Relaxed structures from a DFT study of As on N's site next to Mn on Ga's site in GaN (P63mc)

They can include metastable forms and reference structures, such as a clean host or a free molecule. Learned potentials proposed many of the starting structures, and made any amorphous part.

A periodic cell (AsGa149MnN149, charge +1, net moment 3 μB), relaxed in r2SCAN:
300
Lattice="15.919 0 0 -7.9595 13.7863 0 0 0 15.5531" pbc="T T T"
Ga -0.002 1.824 0.002
Ga 3.18 1.836 0.005
Ga 6.368 1.847 0
Ga 9.552 1.847 0
Ga 12.736 1.835 0.003
Ga -1.616 4.531 0.008
Ga 1.62 4.527 0.011
Ga 4.783 4.592 0
Ga 7.962 4.597 0
Ga 11.141 4.595 -0.001
Ga 3.193 7.344 0.01
Ga 6.375 7.349 0
Ga -3.186 7.352 0.007
Ga 9.549 7.351 -0.001
Ga -4.844 10.122 0.008
Ga 4.836 10.116 0.006
Ga 7.956 10.113 0.003
Ga -6.381 12.873 0.002
Ga -3.23 12.927 0.011
Ga -0.003 12.88 0.01
Ga 3.219 12.917 0.006
Ga 6.373 12.871 0.002
Ga 0.009 7.08 0.066
Ga 1.816 10.24 0.064
Ga -1.824 10.255 0.066
N -0.002 1.833 1.954
N 3.18 1.836 1.956
N 6.366 1.84 1.953
N 9.553 1.84 1.952
N 12.735 1.836 1.955
N -1.595 4.584 1.959
N 1.595 4.582 1.962
N 4.776 4.594 1.953
N 7.961 4.597 1.953
N 11.144 4.595 1.952
N 0.001 7.317 1.984
N -3.181 7.355 1.958
N 3.183 7.352 1.96
N 6.37 7.353 1.952
N 9.551 7.354 1.952
N -4.788 10.114 1.959
N -1.623 10.13 1.984
N 1.618 10.125 1.981
N 4.783 10.111 1.958
N 7.957 10.112 1.955
N -6.373 12.869 1.954
N -3.194 12.877 1.962
N -0.001 12.868 1.96
N 3.188 12.874 1.958
N 6.367 12.867 1.954
Ga 1.589 0.918 2.596
Ga 4.773 0.929 2.6
Ga 7.959 0.928 2.592
Ga 11.144 0.926 2.599
Ga 14.326 0.917 2.596
Ga -0.001 3.667 2.599
Ga 3.19 3.67 2.6
Ga 6.37 3.678 2.593
Ga 9.551 3.679 2.593
Ga 12.729 3.67 2.599
Ga -1.608 6.416 2.614
Ga 1.61 6.415 2.616
Ga 4.783 6.43 2.592
Ga 7.961 6.433 2.593
Ga 11.139 6.431 2.591
Ga -3.208 9.186 2.614
Ga -0.003 9.19 2.562
Ga 3.204 9.183 2.614
Ga 6.373 9.188 2.599
Ga 9.542 9.189 2.599
Ga 7.957 11.949 2.596
Ga -4.785 11.953 2.599
Ga -1.6 11.974 2.616
Ga 1.595 11.97 2.614
Ga 4.779 11.951 2.598
N 1.591 0.919 4.547
N 4.776 0.923 4.549
N 7.959 0.924 4.544
N 11.142 0.921 4.549
N 14.325 0.918 4.547
N -0.001 3.673 4.548
N 3.187 3.675 4.549
N 6.369 3.678 4.545
N 9.551 3.678 4.545
N 12.732 3.674 4.549
N 4.78 6.432 4.544
N 7.96 6.434 4.545
N 11.141 6.433 4.543
N -0.002 9.19 4.525
N 6.368 9.189 4.549
N 9.548 9.19 4.549
N -4.78 11.95 4.548
N 4.775 11.948 4.548
N 7.957 11.948 4.547
N -1.597 6.429 4.558
N 1.596 6.429 4.56
N -3.19 9.19 4.558
N 3.186 9.189 4.558
N -1.594 11.955 4.559
N 1.591 11.952 4.558
Ga -0.002 1.834 5.186
Ga 3.182 1.838 5.187
Ga 6.368 1.842 5.185
Ga 9.551 1.842 5.186
Ga 12.735 1.837 5.187
Ga -1.594 4.586 5.187
Ga 1.593 4.585 5.186
Ga 4.779 4.594 5.185
Ga 7.96 4.596 5.184
Ga 11.141 4.595 5.186
Ga -3.192 7.349 5.187
Ga 3.192 7.348 5.186
Ga 0 7.353 5.179
Ga 6.37 7.351 5.186
Ga 9.55 7.352 5.186
Ga -4.785 10.114 5.187
Ga -1.592 10.11 5.179
Ga 1.588 10.108 5.18
Ga 4.781 10.112 5.187
Ga 7.958 10.111 5.187
Ga -6.372 12.868 5.186
Ga -3.193 12.874 5.186
Ga 0 12.878 5.186
Ga 3.188 12.871 5.187
Ga 6.368 12.868 5.186
N -0.002 1.835 7.138
N 3.182 1.837 7.137
N 6.368 1.841 7.137
N 9.551 1.841 7.138
N 12.734 1.837 7.139
N -1.593 4.589 7.136
N 1.592 4.587 7.134
N 4.777 4.595 7.137
N 7.961 4.597 7.137
N 11.143 4.597 7.139
N 3.191 7.349 7.134
N -3.188 7.351 7.136
N 0 7.352 7.142
N 6.369 7.352 7.138
N 9.552 7.353 7.139
N -4.782 10.114 7.137
N -1.593 10.111 7.142
N 1.587 10.107 7.144
N 4.778 10.111 7.137
N 7.958 10.111 7.139
N -6.371 12.868 7.138
N -3.192 12.873 7.134
N 0 12.876 7.134
N 3.186 12.869 7.137
N 6.366 12.867 7.138
Ga 1.59 0.919 7.775
Ga 4.775 0.925 7.774
Ga 7.959 0.927 7.777
Ga 11.142 0.922 7.775
Ga 14.326 0.917 7.776
Ga 0 3.671 7.774
Ga 3.188 3.673 7.774
Ga 6.37 3.678 7.776
Ga 9.551 3.678 7.776
Ga 12.732 3.673 7.775
Ga -1.601 6.424 7.758
Ga 1.604 6.422 7.754
Ga 4.782 6.43 7.777
Ga 7.961 6.433 7.776
Ga 11.14 6.432 7.778
Ga -3.197 9.188 7.758
Ga -0.005 9.188 7.769
Ga 3.192 9.185 7.76
Ga 6.369 9.189 7.775
Ga 9.547 9.19 7.775
Ga 4.776 11.949 7.775
Ga 7.957 11.949 7.776
Ga -4.781 11.952 7.774
Ga -1.596 11.965 7.754
Ga 1.591 11.959 7.76
N 1.59 0.919 9.727
N 4.776 0.928 9.725
N 7.96 0.925 9.73
N 11.141 0.92 9.729
N 14.325 0.917 9.728
N 0.001 3.673 9.727
N 3.191 3.673 9.725
N 6.371 3.679 9.729
N 9.554 3.679 9.729
N 12.732 3.673 9.728
N -1.604 6.419 9.713
N 1.615 6.414 9.705
N 4.78 6.432 9.73
N 7.963 6.435 9.729
N 11.147 6.436 9.733
N -3.203 9.188 9.713
N 3.194 9.182 9.715
N 6.367 9.189 9.729
N 9.547 9.191 9.728
N 4.772 11.947 9.728
N 7.956 11.948 9.728
N -4.779 11.951 9.727
N -1.598 11.979 9.705
N 1.588 11.962 9.715
N -0.012 9.184 9.77
Ga 0.011 7.284 10.291
Ga 1.625 10.13 10.294
Ga -1.646 10.155 10.291
Ga -0.002 1.833 10.366
Ga 3.182 1.837 10.363
Ga 6.367 1.844 10.367
Ga 9.552 1.843 10.368
Ga 12.735 1.835 10.364
Ga -1.594 4.581 10.363
Ga 1.6 4.577 10.363
Ga 4.78 4.593 10.367
Ga 7.962 4.597 10.368
Ga 11.144 4.596 10.368
Ga 3.191 7.345 10.365
Ga -3.183 7.354 10.365
Ga 6.372 7.351 10.368
Ga 9.552 7.354 10.368
Ga -4.79 10.116 10.363
Ga 4.782 10.111 10.363
Ga 7.956 10.112 10.364
Ga -6.373 12.869 10.366
Ga -3.197 12.884 10.363
Ga -0.004 12.878 10.365
Ga 3.187 12.873 10.363
Ga 6.366 12.867 10.367
N -0.005 1.831 12.319
N 3.178 1.835 12.314
N 6.368 1.843 12.321
N 9.553 1.842 12.321
N 12.734 1.834 12.316
N -1.588 4.588 12.316
N 1.602 4.567 12.314
N 4.779 4.594 12.321
N 7.964 4.599 12.32
N 11.15 4.602 12.321
N 0.051 7.277 12.258
N 3.185 7.345 12.324
N -3.161 7.366 12.326
N 6.372 7.353 12.321
N 9.559 7.356 12.321
N -4.78 10.118 12.316
N 1.585 10.107 12.268
N 4.765 10.108 12.317
N 7.955 10.112 12.316
N -1.631 10.193 12.258
N -6.376 12.867 12.319
N -3.204 12.891 12.314
N -0.007 12.874 12.324
N 3.176 12.86 12.317
N 6.36 12.864 12.32
Mn -0.052 9.161 12.431
Ga 1.589 0.918 12.958
Ga 4.769 0.936 12.958
Ga 7.96 0.933 12.963
Ga 11.141 0.922 12.957
Ga 14.324 0.915 12.959
Ga 0.004 3.663 12.96
Ga 3.195 3.663 12.958
Ga 6.374 3.681 12.961
Ga 9.555 3.682 12.96
Ga 12.732 3.669 12.957
Ga -1.591 6.414 12.969
Ga 1.626 6.386 12.969
Ga 4.787 6.428 12.963
Ga 7.966 6.435 12.96
Ga 11.15 6.438 12.963
Ga -3.2 9.202 12.969
Ga 3.189 9.174 12.964
Ga 6.368 9.189 12.957
Ga 9.544 9.192 12.957
Ga 4.773 11.947 12.961
Ga 7.954 11.948 12.959
Ga -4.785 11.959 12.96
Ga -1.616 12.002 12.968
Ga 1.579 11.962 12.964
As -0.014 9.183 14.689
N 1.591 0.919 14.912
N 4.768 0.95 14.909
N 7.96 0.927 14.916
N 11.148 0.942 14.907
N 14.325 0.917 14.912
N 0.001 3.659 14.916
N 3.206 3.655 14.909
N 6.374 3.681 14.912
N 9.551 3.681 14.912
N 12.717 3.655 14.907
N 1.643 6.343 14.918
N -1.631 6.35 14.915
N 4.782 6.431 14.916
N 7.963 6.432 14.912
N 11.145 6.435 14.914
N -3.276 9.199 14.915
N 3.268 9.19 14.914
N 6.39 9.184 14.907
N 9.524 9.187 14.907
N 7.956 11.948 14.912
N -4.791 11.958 14.916
N -1.645 12.038 14.918
N 1.632 12.023 14.914
N 4.783 11.953 14.916

A periodic cell (AsGa149MnN149, net moment 4 μB), relaxed in r2SCAN:
300
Lattice="15.919 0 0 -7.9595 13.7863 0 0 0 15.5531" pbc="T T T"
Ga -0.001 1.828 0
Ga 3.181 1.837 0.004
Ga 12.737 1.837 0.004
Ga -1.618 4.537 0.005
Ga 1.616 4.537 0.005
Ga 7.959 4.596 0
Ga -0.001 7.104 0.049
Ga -3.188 7.351 0.001
Ga 3.187 7.351 0.001
Ga -4.84 10.118 0.005
Ga 4.838 10.118 0.005
Ga 7.959 10.113 0.004
Ga -1.808 10.234 0.049
Ga 1.807 10.234 0.05
Ga -6.377 12.873 0
Ga -3.223 12.919 0.005
Ga -0.001 12.871 0.001
Ga 3.221 12.919 0.005
Ga 6.376 12.873 0
N -0.001 1.834 1.954
N 3.181 1.837 1.957
N 6.366 1.84 1.953
N 9.552 1.84 1.953
N 12.737 1.837 1.957
N -1.596 4.583 1.96
N 1.594 4.583 1.96
N 4.775 4.594 1.953
N 7.959 4.596 1.954
N 11.142 4.594 1.953
N -0.001 7.318 1.98
N -3.184 7.353 1.958
N 3.182 7.353 1.958
N 6.369 7.353 1.953
N 9.549 7.353 1.953
N -4.789 10.114 1.96
N -1.623 10.128 1.98
N 1.622 10.128 1.98
N 4.787 10.114 1.96
N 7.959 10.113 1.957
N -6.372 12.869 1.954
N -3.194 12.876 1.96
N -0.001 12.867 1.958
N 3.192 12.876 1.96
N 6.37 12.869 1.954
Ga 1.59 0.919 2.595
Ga 4.773 0.926 2.598
Ga 7.959 0.924 2.589
Ga 11.144 0.926 2.598
Ga 14.328 0.919 2.595
Ga -0.001 3.669 2.596
Ga 3.188 3.672 2.598
Ga 6.368 3.677 2.592
Ga 9.55 3.677 2.592
Ga 12.729 3.672 2.598
Ga -1.606 6.419 2.61
Ga 1.605 6.419 2.61
Ga 4.779 6.431 2.589
Ga 7.959 6.432 2.592
Ga 11.138 6.431 2.589
Ga -3.204 9.187 2.61
Ga -0.001 9.191 2.552
Ga 3.203 9.187 2.61
Ga 6.374 9.189 2.598
Ga 9.544 9.189 2.598
Ga 7.959 11.95 2.595
Ga -4.783 11.952 2.596
Ga -1.599 11.967 2.61
Ga 1.597 11.967 2.61
Ga 4.781 11.952 2.596
N 1.591 0.919 4.548
N 4.775 0.922 4.548
N 7.959 0.924 4.542
N 11.142 0.922 4.548
N 14.326 0.919 4.548
N -0.001 3.673 4.547
N 3.186 3.675 4.548
N 6.368 3.677 4.545
N 9.55 3.677 4.545
N 12.732 3.675 4.548
N 4.779 6.432 4.542
N 7.959 6.433 4.545
N 11.139 6.432 4.542
N -0.001 9.191 4.522
N 6.369 9.189 4.548
N 9.548 9.189 4.548
N -4.779 11.95 4.547
N 4.778 11.95 4.547
N 7.959 11.948 4.548
N -1.595 6.431 4.558
N 1.594 6.431 4.558
N -3.189 9.19 4.558
N 3.187 9.19 4.558
N -1.594 11.952 4.558
N 1.593 11.952 4.558
Ga -0.001 1.836 5.187
Ga 3.183 1.838 5.187
Ga 6.368 1.841 5.185
Ga 9.55 1.841 5.185
Ga 12.735 1.838 5.187
Ga -1.593 4.588 5.185
Ga 1.592 4.588 5.185
Ga 4.777 4.595 5.185
Ga 7.959 4.596 5.185
Ga 11.14 4.595 5.185
Ga -3.192 7.349 5.184
Ga 3.191 7.349 5.184
Ga -0.001 7.358 5.182
Ga 6.368 7.351 5.185
Ga 9.549 7.351 5.185
Ga -4.783 10.113 5.185
Ga -1.588 10.107 5.182
Ga 1.586 10.107 5.182
Ga 4.781 10.113 5.185
Ga 7.959 10.111 5.187
Ga -6.37 12.868 5.187
Ga -3.19 12.871 5.185
Ga -0.001 12.876 5.184
Ga 3.189 12.871 5.185
Ga 6.369 12.868 5.187
N -0.001 1.837 7.138
N 3.182 1.838 7.137
N 6.367 1.84 7.137
N 9.55 1.84 7.137
N 12.735 1.838 7.137
N -1.593 4.589 7.133
N 1.591 4.589 7.133
N 4.776 4.595 7.137
N 7.959 4.596 7.137
N 11.141 4.595 7.137
N -3.192 7.349 7.13
N 3.19 7.349 7.13
N -0.001 7.359 7.147
N 6.368 7.352 7.137
N 9.55 7.352 7.137
N -4.783 10.114 7.133
N -1.588 10.107 7.147
N 1.586 10.107 7.147
N 4.781 10.114 7.133
N 7.959 10.111 7.137
N -6.37 12.868 7.138
N -3.191 12.871 7.133
N -0.001 12.876 7.13
N 3.189 12.871 7.133
N 6.368 12.868 7.138
Ga 1.591 0.919 7.777
Ga 4.775 0.922 7.775
Ga 7.959 0.924 7.779
Ga 11.143 0.922 7.775
Ga 14.327 0.919 7.777
Ga -0.001 3.674 7.777
Ga 3.185 3.675 7.775
Ga 6.368 3.677 7.778
Ga 9.55 3.677 7.778
Ga 12.732 3.675 7.775
Ga -1.603 6.426 7.759
Ga 1.602 6.426 7.759
Ga 4.779 6.432 7.779
Ga 7.959 6.433 7.778
Ga 11.139 6.432 7.779
Ga -3.197 9.186 7.759
Ga -0.001 9.191 7.803
Ga 3.195 9.186 7.759
Ga 6.37 9.19 7.775
Ga 9.548 9.19 7.775
Ga -4.779 11.95 7.777
Ga 4.777 11.95 7.777
Ga 7.959 11.949 7.777
Ga -1.594 11.961 7.759
Ga 1.593 11.961 7.759
N 1.591 0.919 9.728
N 4.775 0.926 9.725
N 7.959 0.923 9.731
N 11.143 0.926 9.725
N 14.327 0.919 9.728
N -0.001 3.675 9.728
N 3.189 3.673 9.725
N 6.368 3.677 9.729
N 9.549 3.677 9.729
N 12.729 3.673 9.725
N -1.616 6.415 9.703
N 1.614 6.415 9.703
N 4.778 6.432 9.731
N 7.959 6.432 9.729
N 11.14 6.432 9.731
N -3.212 9.18 9.703
N 3.211 9.18 9.703
N 6.373 9.188 9.725
N 9.544 9.188 9.725
N -4.778 11.949 9.728
N 4.776 11.949 9.728
N 7.959 11.949 9.728
N -1.597 11.978 9.703
N 1.596 11.978 9.703
N -0.001 9.191 9.815
Ga -0.001 7.268 10.319
Ga -1.666 10.153 10.319
Ga 1.665 10.153 10.319
Ga -0.001 1.836 10.369
Ga 3.183 1.838 10.367
Ga 6.367 1.84 10.37
Ga 9.551 1.84 10.37
Ga 12.735 1.838 10.367
Ga -1.6 4.582 10.369
Ga 1.598 4.582 10.369
Ga 4.777 4.594 10.37
Ga 7.959 4.596 10.369
Ga 11.141 4.594 10.37
Ga -3.188 7.351 10.369
Ga 3.186 7.351 10.369
Ga 6.369 7.352 10.37
Ga 9.549 7.352 10.37
Ga -4.791 10.111 10.369
Ga 4.79 10.111 10.369
Ga 7.959 10.111 10.367
Ga -6.37 12.868 10.369
Ga -3.193 12.88 10.369
Ga -0.001 12.871 10.369
Ga 3.191 12.88 10.369
Ga 6.368 12.868 10.369
N -0.001 7.203 12.248
N -1.722 10.185 12.248
N 1.721 10.185 12.248
N -0.001 1.833 12.32
N 3.181 1.837 12.316
N 6.368 1.841 12.322
N 9.55 1.841 12.322
N 12.737 1.837 12.316
N -1.605 4.567 12.317
N 1.603 4.567 12.317
N 4.777 4.595 12.322
N 7.959 4.596 12.32
N 11.14 4.595 12.322
N -3.183 7.354 12.324
N 3.181 7.354 12.324
N 6.369 7.351 12.322
N 9.549 7.351 12.322
N -4.807 10.114 12.317
N 4.805 10.114 12.317
N 7.959 10.113 12.316
N -6.373 12.87 12.32
N -3.203 12.892 12.317
N -0.001 12.865 12.324
N 3.201 12.892 12.317
N 6.371 12.87 12.32
Mn -0.001 9.191 12.367
Ga 1.591 0.919 12.958
Ga 4.77 0.93 12.959
Ga 7.959 0.919 12.962
Ga 11.148 0.93 12.959
Ga 14.326 0.919 12.958
Ga -0.001 3.671 12.956
Ga 3.19 3.667 12.959
Ga 6.369 3.678 12.961
Ga 9.548 3.678 12.961
Ga 12.728 3.667 12.959
Ga -1.596 6.409 12.958
Ga 1.595 6.409 12.958
Ga 4.775 6.434 12.962
Ga 7.959 6.431 12.961
Ga 11.143 6.434 12.962
Ga -3.208 9.201 12.958
Ga 3.207 9.201 12.958
Ga 6.379 9.19 12.959
Ga 9.539 9.19 12.959
Ga 7.959 11.948 12.958
Ga -4.781 11.951 12.956
Ga -1.613 11.964 12.958
Ga 1.611 11.964 12.958
Ga 4.78 11.951 12.956
As -0.001 9.191 14.66
N 1.591 0.919 14.913
N 4.767 0.948 14.911
N 7.959 0.925 14.916
N 11.151 0.948 14.911
N 14.326 0.919 14.913
N -0.001 3.661 14.916
N 3.203 3.655 14.911
N 6.371 3.679 14.914
N 9.547 3.679 14.914
N 12.714 3.655 14.911
N -1.64 6.348 14.916
N 1.639 6.348 14.916
N 4.78 6.431 14.916
N 7.959 6.429 14.914
N 11.137 6.431 14.916
N -3.283 9.193 14.916
N 3.281 9.193 14.916
N 6.396 9.184 14.911
N 9.522 9.184 14.911
N 7.959 11.948 14.913
N -4.79 11.956 14.916
N -1.644 12.032 14.916
N 1.642 12.032 14.916
N 4.789 11.956 14.916
Ga 6.367 1.843 15.551
Ga 9.55 1.843 15.551
Ga 4.78 4.594 15.551
Ga 11.138 4.594 15.551
Ga 6.371 7.35 15.551
Ga 9.547 7.35 15.551

A periodic cell (AsGa149MnN149, charge -1, net moment 5 μB), relaxed in r2SCAN:
300
Lattice="15.919 0 0 -7.9595 13.7863 0 0 0 15.5531" pbc="T T T"
Ga 3.18 1.837 0.003
Ga 12.736 1.837 0.003
Ga -1.617 4.542 0.001
Ga 1.615 4.542 0.001
Ga 7.958 4.596 -0.001
Ga -4.836 10.116 0.001
Ga 4.833 10.116 0.001
Ga 7.958 10.112 0.003
Ga -3.219 12.915 0.001
Ga 3.217 12.915 0.001
Ga -0.001 7.119 0.079
Ga -1.796 10.227 0.079
Ga 1.793 10.227 0.079
N -0.001 1.833 1.953
N 3.179 1.837 1.957
N 6.365 1.841 1.952
N 9.551 1.841 1.952
N 12.737 1.837 1.957
N -1.599 4.578 1.959
N 1.596 4.578 1.959
N 4.776 4.593 1.952
N 7.958 4.596 1.954
N 11.141 4.593 1.952
N -0.001 7.295 2.019
N -3.186 7.353 1.957
N 3.183 7.353 1.957
N 6.369 7.353 1.952
N 9.547 7.353 1.952
N -4.795 10.114 1.959
N -1.643 10.139 2.019
N 1.64 10.139 2.019
N 4.792 10.114 1.959
N 7.958 10.114 1.957
N -6.373 12.87 1.953
N -3.197 12.881 1.959
N -0.001 12.868 1.957
N 3.195 12.881 1.959
N 6.371 12.87 1.953
Ga -0.001 9.191 2.528
Ga 1.589 0.919 2.594
Ga 4.772 0.927 2.596
Ga 7.958 0.923 2.586
Ga 11.144 0.927 2.596
Ga 14.327 0.919 2.594
Ga -0.001 3.67 2.593
Ga 3.188 3.671 2.596
Ga 6.367 3.677 2.591
Ga 9.549 3.677 2.591
Ga 12.729 3.671 2.596
Ga -1.611 6.414 2.615
Ga 1.608 6.414 2.615
Ga 4.777 6.432 2.586
Ga 7.958 6.433 2.591
Ga 11.139 6.432 2.586
Ga -3.211 9.186 2.615
Ga 3.209 9.186 2.615
Ga 6.374 9.189 2.596
Ga 9.542 9.189 2.596
Ga 7.958 11.95 2.594
Ga -4.783 11.952 2.593
Ga -1.602 11.974 2.615
Ga 1.599 11.974 2.615
Ga 4.78 11.952 2.593
N 1.59 0.919 4.548
N 4.774 0.924 4.547
N 7.958 0.928 4.54
N 11.142 0.924 4.547
N 14.326 0.919 4.547
N -0.001 3.672 4.545
N 3.187 3.674 4.547
N 6.367 3.677 4.545
N 9.549 3.677 4.545
N 12.73 3.674 4.547
N 4.782 6.43 4.54
N 7.958 6.432 4.545
N 11.135 6.43 4.54
N -0.001 9.191 4.511
N 6.371 9.189 4.547
N 9.545 9.189 4.547
N 7.958 11.948 4.547
N -4.781 11.951 4.545
N 4.778 11.951 4.545
N -1.604 6.425 4.56
N 1.601 6.425 4.56
N -3.198 9.186 4.56
N 3.195 9.186 4.56
N -1.596 11.962 4.56
N 1.593 11.962 4.56
Ga -0.001 1.837 5.187
Ga 3.182 1.838 5.188
Ga 6.367 1.841 5.185
Ga 9.549 1.841 5.185
Ga 12.734 1.838 5.188
Ga -1.594 4.587 5.186
Ga 1.592 4.587 5.186
Ga 4.777 4.595 5.185
Ga 7.958 4.596 5.185
Ga 11.14 4.595 5.185
Ga -3.196 7.347 5.184
Ga 3.193 7.347 5.184
Ga -0.001 7.357 5.164
Ga 6.368 7.351 5.185
Ga 9.549 7.351 5.185
Ga -4.785 10.114 5.186
Ga -1.59 10.108 5.164
Ga 1.587 10.108 5.164
Ga 4.783 10.113 5.186
Ga 7.958 10.11 5.188
Ga -6.37 12.868 5.187
Ga -3.192 12.873 5.186
Ga -0.001 12.879 5.184
Ga 3.189 12.873 5.186
Ga 6.368 12.868 5.187
N -0.001 1.836 7.138
N 3.182 1.838 7.138
N 6.366 1.84 7.137
N 9.55 1.84 7.137
N 12.735 1.838 7.138
N -1.594 4.585 7.131
N 1.591 4.585 7.132
N 4.776 4.595 7.137
N 7.958 4.596 7.137
N 11.14 4.595 7.137
N -3.196 7.347 7.125
N -0.001 7.35 7.121
N 3.193 7.347 7.125
N 6.368 7.352 7.137
N 9.549 7.352 7.137
N -4.787 10.115 7.132
N -1.596 10.112 7.121
N 1.593 10.112 7.121
N 4.784 10.115 7.132
N 7.958 10.111 7.138
N -6.371 12.868 7.138
N -3.194 12.873 7.132
N -0.001 12.879 7.125
N 3.192 12.873 7.131
N 6.368 12.868 7.138
Ga 1.59 0.919 7.779
Ga 4.774 0.921 7.778
Ga 7.958 0.922 7.781
Ga 11.142 0.921 7.778
Ga 14.326 0.919 7.779
Ga -0.001 3.675 7.779
Ga 3.184 3.675 7.778
Ga 6.366 3.677 7.779
Ga 9.55 3.677 7.779
Ga 12.732 3.675 7.778
Ga -1.601 6.428 7.75
Ga 1.599 6.428 7.75
Ga 4.777 6.432 7.781
Ga 7.958 6.434 7.779
Ga 11.14 6.432 7.781
Ga -3.194 9.187 7.75
Ga -0.001 9.191 7.763
Ga 3.191 9.187 7.75
Ga 6.368 9.19 7.778
Ga 9.548 9.19 7.778
Ga -4.778 11.949 7.779
Ga 4.776 11.949 7.779
Ga 7.958 11.949 7.779
Ga -1.594 11.958 7.75
Ga 1.591 11.958 7.75
N 1.59 0.919 9.729
N 4.774 0.925 9.726
N 7.958 0.924 9.731
N 11.142 0.925 9.726
N 14.326 0.919 9.729
N -0.001 3.676 9.728
N 3.187 3.673 9.726
N 6.367 3.677 9.73
N 9.549 3.677 9.73
N 12.729 3.673 9.726
N -1.619 6.416 9.688
N 1.616 6.416 9.688
N 4.778 6.432 9.731
N 7.958 6.433 9.73
N 11.138 6.432 9.731
N -3.213 9.178 9.688
N -0.001 9.191 9.72
N 3.211 9.178 9.688
N 6.372 9.189 9.726
N 9.545 9.189 9.726
N -4.778 11.949 9.728
N 4.775 11.949 9.728
N 7.958 11.949 9.729
N -1.596 11.979 9.688
N 1.593 11.979 9.688
Ga -0.001 7.292 10.304
Ga -1.646 10.14 10.304
Ga 1.643 10.141 10.304
Ga -0.001 1.839 10.37
Ga 3.183 1.839 10.368
Ga 6.366 1.839 10.371
Ga 9.55 1.839 10.371
Ga 12.733 1.839 10.368
Ga -1.598 4.593 10.37
Ga 1.595 4.593 10.37
Ga 4.775 4.596 10.371
Ga 7.958 4.596 10.369
Ga 11.142 4.596 10.371
Ga -3.182 7.355 10.365
Ga 3.179 7.355 10.365
Ga 6.367 7.353 10.371
Ga 9.55 7.353 10.371
Ga -4.782 10.108 10.37
Ga 4.779 10.108 10.37
Ga 7.958 10.11 10.368
Ga -6.368 12.867 10.37
Ga -3.185 12.873 10.37
Ga -0.001 12.864 10.365
Ga 3.183 12.873 10.37
Ga 6.366 12.867 10.37
N -0.001 7.159 12.203
N -1.761 10.207 12.203
N 1.758 10.207 12.203
N -0.001 1.833 12.321
N 3.18 1.837 12.317
N 6.368 1.842 12.323
N 9.548 1.842 12.323
N 12.736 1.837 12.317
N -1.61 4.564 12.317
N 1.607 4.564 12.317
N 4.778 4.595 12.323
N 7.958 4.596 12.321
N 11.138 4.596 12.323
N 6.368 7.35 12.323
N 9.548 7.35 12.323
N -3.182 7.355 12.321
N 3.18 7.355 12.321
N -4.813 10.112 12.317
N 4.811 10.112 12.317
N 7.958 10.112 12.317
N -6.374 12.87 12.321
N -3.205 12.898 12.317
N -0.001 12.864 12.321
N 3.202 12.898 12.317
N 6.371 12.87 12.32
Mn -0.002 9.191 12.412
Ga 1.591 0.92 12.957
Ga 4.77 0.929 12.958
Ga 7.958 0.912 12.96
Ga 11.146 0.929 12.958
Ga 14.325 0.92 12.957
Ga -0.001 3.676 12.953
Ga 3.189 3.668 12.958
Ga 6.368 3.678 12.961
Ga 9.548 3.678 12.961
Ga 12.728 3.668 12.958
Ga -1.582 6.418 12.952
Ga 1.579 6.418 12.952
Ga 4.768 6.438 12.96
Ga 7.958 6.432 12.961
Ga 11.149 6.438 12.96
Ga -3.193 9.209 12.952
Ga 3.19 9.209 12.952
Ga 6.377 9.19 12.958
Ga 9.539 9.19 12.958
Ga -4.778 11.949 12.953
Ga -1.613 11.946 12.952
Ga 1.61 11.946 12.952
Ga 4.775 11.949 12.953
Ga 7.958 11.948 12.957
As -0.001 9.191 14.751
N 1.59 0.919 14.913
N 4.765 0.949 14.911
N 7.958 0.923 14.916
N 11.151 0.949 14.911
N 14.326 0.919 14.913
N -0.001 3.659 14.914
N 3.203 3.654 14.911
N 6.37 3.679 14.914
N 9.546 3.679 14.914
N 12.713 3.654 14.911
N -1.636 6.347 14.916
N 1.633 6.347 14.916
N 4.778 6.432 14.916
N 7.958 6.429 14.914
N 11.139 6.432 14.916
N -3.282 9.197 14.916
N 3.279 9.197 14.916
N 6.396 9.184 14.911
N 9.52 9.184 14.911
N 7.958 11.949 14.913
N -4.792 11.957 14.914
N -1.647 12.029 14.916
N 1.644 12.029 14.916
N 4.789 11.957 14.914
Ga 6.368 1.841 15.549
Ga 9.549 1.841 15.549
Ga 4.778 4.595 15.549
Ga 11.139 4.595 15.549
Ga -3.179 7.357 15.548
Ga 3.176 7.357 15.548
Ga 6.368 7.35 15.549
Ga 9.548 7.35 15.549
Ga -0.001 12.86 15.548
Ga -0.001 1.83 15.551
Ga -6.377 12.872 15.551
Ga 6.374 12.872 15.551
